DFT results

1. Ce-substituted Pca2₁ Hf<sub>0.5</sub>Zr<sub>0.5</sub>O<sub>2</sub>, 6.25% of cation sites, (001) film at -1% biaxial strain, one quasi-random Hf15Zr15Ce2O64 cell, lowest unconstrained path found for polarization reversal in 32 formula units: r²SCAN+rVV10 V/N<sub>cation</sub> at the transition state 33.63 Å3, theoretical band gap E<sub>g</sub> (at the transition state) 2.50 eV
2. zincblende ZnO with 16.7% Be cation substitution, stress-free, one quasi-random Zn40Be8O48 cell: r²SCAN+rVV10 cell volume divided by the number of cation sites 21.40 Å3
3. tetragonal (P42/nmc) phase of Hf<sub>0.5</sub>Zr<sub>0.5</sub>O<sub>2</sub> doped with Sr on 6.25% of cation sites, with 3.12% of the O sites vacant for charge compensation, clamped to the polar phase's (111) plane at 0% biaxial strain, in its own lowest orientation, one quasi-random Hf15Zr15Sr2O62 cell: r²SCAN+rVV10 (remark: the tetragonal cell is distorted, and is tetragonal only on average) cell volume divided by the number of cation sites 33.93 Å3, (σ<sub>xx</sub> + σ<sub>yy</sub>)/2 with z along the plane normal, tensile positive 1.3 GPa
4. wurtzite AlN doped with 16.7% Gd on the cation sites, (0001) film at +1% biaxial strain, one quasi-random Al40Gd8N48 cell: r²SCAN+rVV10 cell volume divided by the number of cation sites 23.31 Å3, axial ratio 1.554, mean wurtzite u value 0.3888, (σ<sub>xx</sub> + σ<sub>yy</sub>)/2 with z along the plane normal, tensile positive 3.5 GPa
5. antipolar Pbca phase of Hf<sub>0.5</sub>Zr<sub>0.5</sub>O<sub>2</sub> with Gd substituted on 6.25% of the cation sites and 1.56% of the O sites vacant for charge compensation, clamped to the polar phase's (111) plane at +1% biaxial strain, in its own lowest orientation, one quasi-random Hf15Zr15Gd2O63 cell: r²SCAN+rVV10 cell volume divided by the number of cation sites 34.12 Å3, (σ<sub>xx</sub> + σ<sub>yy</sub>)/2 with z along the plane normal, tensile positive 3.9 GPa
6. monoclinic ZrO<sub>2</sub>, space group P21/c, with Si substituted on 6.25% of the cation sublattice, clamped to the polar phase's (111) plane at -1% biaxial strain, in its own lowest orientation, one quasi-random Zr30Si2O64 cell: r²SCAN+rVV10 (remark: the monoclinic phase is strongly distorted) cell volume divided by the number of cation sites 35.18 Å3, (σ<sub>xx</sub> + σ<sub>yy</sub>)/2 with z along the plane normal, tensile positive 1.2 GPa
7. polar Pca2₁ phase of ZrO<sub>2</sub> with 6.25 cat.% Al and compensating vacancies on 1.56% of O sites, clamped to the polar phase's (001) plane at -2% biaxial strain, in its own lowest orientation, one quasi-random Zr30Al2O63 cell: r²SCAN+rVV10 cell volume divided by the number of cation sites 33.57 Å3, (σ<sub>xx</sub> + σ<sub>yy</sub>)/2 with z along the plane normal, tensile positive -0.4 GPa
8. HfO<sub>2</sub>:(Y,Nb) in the polar Pca2₁ phase, on 6.25% and 6.25% of cation sites respectively, (001) film at -2% biaxial strain, one quasi-random Hf28Y2Nb2O64 cell: r²SCAN+rVV10 cell volume divided by the number of cation sites 32.43 Å3, avg. polar displacement of anions vs. ideal fluorite lattice sites 0.299 Å, (σ<sub>xx</sub> + σ<sub>yy</sub>)/2 with z along the plane normal, tensile positive -10.2 GPa
9. Pca2₁ Hf<sub>0.5</sub>Zr<sub>0.5</sub>O<sub>2</sub> with 12.5% Nb on cation sites and 6.25% N on anion sites, stress-free, one quasi-random Hf14Zr14Nb4O60N4 cell, uniform polarization reversal with the polar and spacer layers swapping roles: r²SCAN+rVV10 (remark: another path to the same state is lower) V/N<sub>cation</sub> at the transition state 35.42 Å3, theoretical band gap E<sub>g</sub> (at the transition state) 3.12 eV
10. V-substituted HfO<sub>2</sub> in the antipolar orthorhombic Pbca structure with 12.5% dopant and 3.12% compensating vacancies, both on the cation sublattice, stress-free, one quasi-random Hf27V4O64 cell: r²SCAN+rVV10 cell volume divided by the number of cation sites 32.30 Å3
11. Ce-substituted Pca2₁ ZrO<sub>2</sub>, 18.8% of cation sites, stress-free, one quasi-random Zr26Ce6O64 cell, uniform polarization reversal through the tetragonal structure: r²SCAN+rVV10 V/N<sub>cation</sub> at the transition state 35.26 Å3, theoretical band gap E<sub>g</sub> (at the transition state) 2.36 eV
12. wurtzite ZnO doped with 33.3% Mg on the cation sites, (0001) film at -2% biaxial strain, one quasi-random Zn32Mg16O48 cell, uniform polarization reversal through the layered hexagonal structure: r²SCAN+rVV10 V/N<sub>cation</sub> at the transition state 21.79 Å3, c/a ratio in the transition-state geometry 1.574, theoretical band gap E<sub>g</sub> (at the transition state) 2.14 eV
13. polar orthorhombic (Pca21) Hf0.5Zr0.5O2 with La on 6.25% of the cation sites and compensating vacancies on 1.56% of the O sites, (001) film at -1% biaxial strain, one quasi-random Hf15Zr15La2O63 cell, uniform polarization reversal with oxygen crossing the cation planes, through Pbcm: r²SCAN+rVV10 V/N<sub>cation</sub> at the transition state 33.27 Å3, theoretical band gap E<sub>g</sub> (at the transition state) 4.01 eV
14. tetragonal (P42/nmc) phase of HfO<sub>2</sub> doped with Cd on 3.12% of cation sites, with 1.56% of the O sites vacant for charge compensation, stress-free, one quasi-random Hf31CdO63 cell: r²SCAN+rVV10 cell volume divided by the number of cation sites 33.10 Å3
15. polar orthorhombic (Pca21) ZrO2 with Ce on 12.5% of the cation sites, with the dopants clustered on neighbouring sites, stress-free, Zr28Ce4O64 cell, uniform polarization reversal with oxygen crossing the cation planes, through Pbcm: r²SCAN+rVV10 V/N<sub>cation</sub> at the transition state 33.96 Å3, theoretical band gap E<sub>g</sub> (at the transition state) 2.31 eV
16. wurtzite AlN doped with 33.3% La on the cation sites, stress-free, one quasi-random Al32La16N48 cell: r²SCAN+rVV10 cell volume divided by the number of cation sites 26.68 Å3, axial ratio 1.599, mean wurtzite u value 0.3830
17. antipolar Pbca phase of HfO<sub>2</sub> with La substituted on 18.8% of the cation sites and 4.69% of the O sites vacant for charge compensation, stress-free, one quasi-random Hf26La6O61 cell: r²SCAN+rVV10 (remark: the antipolar phase is strongly distorted) cell volume divided by the number of cation sites 34.95 Å3
18. vacancy-compensated layered hexagonal Al<sub>0.67</sub>Sc<sub>0.33</sub>N (buckling fixed at zero, 18.8 cation% Be, 6.25% of N sites vacant), stress-free, one quasi-random Al23Sc16Be9N45 cell: r²SCAN+rVV10 cell volume divided by the number of cation sites 21.38 Å3, axial ratio 1.250
19. (Ca, Hf) co-doped layered hexagonal GaN with 4.17% Ca and 4.17% Hf on the cation sites, layers held flat, stress-free, one quasi-random Ga44Ca2Hf2N48 cell: r²SCAN+rVV10 cell volume divided by the number of cation sites 22.76 Å3, axial ratio 1.398
20. polar orthorhombic (Pca21) Hf0.5Zr0.5O2 with Ge on 6.25% of the cation sites, clamped to the polar phase's (111) plane at +1% biaxial strain, in its own lowest orientation, one quasi-random Hf15Zr15Ge2O64 cell: r²SCAN+rVV10 cell volume divided by the number of cation sites 33.76 Å3, (σ<sub>xx</sub> + σ<sub>yy</sub>)/2 with z along the plane normal, tensile positive 2.5 GPa
21. wurtzite AlN doped with 33.3% Gd on the cation sites, (0001) film at -2% biaxial strain, one quasi-random Al32Gd16N48 cell, uniform polarization reversal through the layered hexagonal structure: r²SCAN+rVV10 (remark: 4f levels left out) V/N<sub>cation</sub> at the transition state 25.25 Å3, c/a ratio in the transition-state geometry 1.648, theoretical band gap E<sub>g</sub> (at the transition state) 2.07 eV
22. GaN (wurtzite), Ca content 12.5% and Si content 12.5% of cation sites, stress-free, one quasi-random Ga36Ca6Si6N48 cell: r²SCAN+rVV10 cell volume divided by the number of cation sites 23.36 Å3, axial ratio 1.616, mean wurtzite u value 0.3789
23. wurtzite ZnO doped with 25% Mg on the cation sites, stress-free, one quasi-random Zn36Mg12O48 cell, uniform polarization reversal through the layered hexagonal structure: r²SCAN+rVV10 V/N<sub>cation</sub> at the transition state 22.48 Å3, c/a ratio in the transition-state geometry 1.321, theoretical band gap E<sub>g</sub> (at the transition state) 1.93 eV
24. tetragonal (P42/nmc) ZrO<sub>2</sub> doped with 3.12 at.% Te (cation basis), stress-free, one quasi-random Zr31TeO64 cell: r²SCAN+rVV10 cell volume divided by the number of cation sites 33.80 Å3